compound & space group & functional & K$_0$ [GPa] \\
\hline
C$_{22}$H$_{28}$Cd$_2$Cl$_2$N$_4$O$_6$ & P$\bar{1}$ & r2SCAN+rVV10 & 12 \\